Calculations on a surface Mo atom (bonded to O and 10 Mo, and to N of the adsorbate; 0.9 Å below the adsorbate-free surface's top heavy atom; one of 2 alike) beside intact adsorbed Hf(NMe2)4 on Mo(110)-(2×1) with 0.5 ML of O in threefold hollow sites (surface coverage 0.89 nm⁻²) with RPBE ΔSCF on r²SCAN+rVV10 geometries (remark: its lab check passed, but had no case like this; partly dissociated, with a bond stretched by over 18%; at best metastable, as a reacted form is lower) yield a Mo 3d5/2 binding energy (referenced to the Fermi level, calibrated to one measured line) of 228.05 eV and a Mo 3d5/2 binding energy shift relative to the substrate peak of 0.15 eV.